DFT results

strontium copper antimonide (SrCuSb) (space group #187) was studied in PBEsol (remark: without LO-TO splitting), where its top zone-centre optical mode equals 200 cm^-1. SiC (space group Imm2) (+3% biaxial strain in the (001) plane, other dimensions held) was studied in WC, where its calculated minimum direct band gap equals 1.469 eV. In experiments on unstrained SiC (cubic, F-43m), the smallest direct gap is 6.0 eV (300 K).